First-principles data

c-indium sesquioxide, complex of a native oxygen interstitial and a substitutional silicon impurity at the indium site (O<sub>i</sub>–Si<sub>In</sub>), charge +2, spin 1/2, on the In site with 6 O at a mean 2.19 Å, about C1 symmetry, nucleus: O with 1 O at 1.32 Å and 3 In at 2.21 to 2.49 Å, 1.32 Å from the atom with the most spin by PBEsol on HSE06 geometries => isotropic ¹⁷O hyperfine constant A<sub>iso</sub> -14.1 MHz, axial component of the ¹⁷O hyperfine tensor, (A∥ − A<sub>iso</sub>)/2 -51.2 MHz, ¹⁷O nuclear quadrupole coupling e²Qq/h -13.9 MHz, net spin within the atom's Voronoi cell 0.296 electrons
gaseous HfI(NMe2), name: (dimethylamido)iodohafnium by ωB97M-V without VV10//ωB97X-D3(BJ) => μ 3.61 D
[VOF<sub>2</sub>(OH)(H<sub>2</sub>O)]− in water, distorted trigonal bipyramidal, doublet by B3LYP-D4/C-PCM with no outer waters => harmonic frequency of the highest-energy normal mode 3817 1/cm
cadmium–lanthanum neutral-atom pair in isolation, lowest electronic state found, head-on collision, vs. center-of-mass energy by scalar-relativistic ωB97M-V (remark: not checked against measurements) => internuclear separation at closest approach for E = 1000 eV 0.732 Å, internuclear separation at closest approach for E = 3000 eV 0.529 Å
BF<sub>3</sub> adsorbed on the clean Si-Co-Si-terminated CoSi<sub>2</sub>(111) surface, non-dissociative adsorption, θ = 0.91 nm⁻² by vdW-DF2 (remark: not checked against measurements; at best metastable, as a reacted form is lower in r2SCAN+rVV10) => ΔE<sub>ads</sub> (negative means binding) -0.21 eV
addition OsO<sub>4</sub>(g) + NH<sub>3</sub>(g) → OsO<sub>3</sub>(NH<sub>2</sub>)(OH)(g) by PW6B95-D3(BJ)//ωB97X-D3(BJ) (remark: not checked against measurements) => enthalpy change from reactants to products at 298 K 73.6 kJ mol⁻¹
O in hcp Ru at the symmetric tilt grain boundary with boundary plane (11-21) and rotation axis [1-100], A = 0.84 nm² per solute by r2SCAN meta-GGA (remark: not checked against measurements; the host has moments that may be an artifact) => E(solute at its most stable site on either fracture surface) − E(solute on an interstitial site in bulk Ru) -4.28 eV
MnP-type NiSi(010) / 7 atomic planes of N-terminated rock-salt TiN(111) / bcc Mo(110) junction, bottom-up layer order, 5:19:20 surface-cell ratio, up to 3% applied strain, close-packed rows parallel by r2SCAN meta-GGA (remark: an idealized interface; a lower structure may exist) => d<sub>int</sub> (TiN to upper Mo) 1.28 Å, shortest interfacial N-Mo distance, TiN to top Mo 2.07 Å, shortest interfacial Ti-Mo distance, TiN to top Mo 2.94 Å